[PBE] In3Al2As4Sb in R3m, (11-20) surface, 6.5 Å film: average nearest-neighbor distance = 2.580 Å, extent of the slab's atomic coordinates along the surface normal = 5.300 Å, smallest interatomic separation = 2.451 Å
[PBE] ordered Ge₁.₅Si₁.₅N₄ in P31c, Sb at the Si position (Sb_Si), 1 in 6: total spin magnetic moment of the cell = 0.999 μB, largest on-site spin moment = 0.192 μB
[HSE06@PBE] yttrium monoaluminate in Pnma, (100)-oriented surface, 10.7 Å film: computed band gap = 5.24 eV
[r2SCAN] ordered Sn₀.₅Si₀.₅O₂ in Pc: average nearest-neighbor distance around Si (CN = 4) = 1.620 Å